First-principles data

CoSi2 (Fm-3m), cleavage through a sheet of interstitial H in the (111) plane, fluorite-type structure, 2.05 H per nm² or 1 per 4 primitive cells of the plane, neutral cell, cut between atomic planes 1.53 Å apart, with Si outermost on both sides
functional: RPBE on rescaled r2SCAN geometries
remark: not checked against measurements; the guest affects this cut only indirectly
change in the rigid work of separation per H atom (from the pure crystal's): -0.12 eV
peak traction (in rigid separation, estimated at r2SCAN's peak opening): 25.2 GPa
relative change in the peak traction (from the pure crystal's, estimated at r2SCAN's peak opening): 0.0 %